* Zn4Ba3Si4 (Immm), Si_Zn× (4-fold site), relative to the pure elements, supercell of 33 atoms: optPBE-vdW (remark: doubtful: it includes the strain energy of another functional's geometry) E_form 0.60 eV